1. amorphous InGaZnO4 with a low mass density of 4.75 g cm⁻³, Ga atom (with a share of the trapped electrons; neighbours O at 1.87, 1.88 and 1.89 Å; nearest metal In at 2.70 Å; 1.62 Å from the defect) at an O vacancy (charge 0; the missing O was bonded to 2 In and 1 Ga; nearest metals Ga at 1.6 Å, In at 1.8 Å, In at 2.4 Å, Ga at 3.4 Å and In at 3.6 Å): r2SCAN meta-GGA (remark: not checked against measurements; a learned potential made the glass; with the core hole its sign may differ) Ga 1s XPS binding energy shift (initial-state approximation) referenced to the mean of all Ga sites in the defect-free film 0.32 eV, initial-state contribution to the Ga 1s binding energy shift, referenced to the same atom with no defect present 0.48 eV